DFT results

1. SnZnMgSiO6 in R3: PBE stiffness matrix element C33 152.9 GPa, stiffness matrix element C44 34.39 GPa, largest normal-mode wavenumber at the simulation cell's Brillouin-zone center 672.3 cm-1, mixing enthalpy with respect to R3 MgZnSn2O6 and R3 MgZnSi2O6 31.01 meV/atom, ν (Hill average) 0.253, polycrystalline longitudinal sound velocity 5.934 km s⁻¹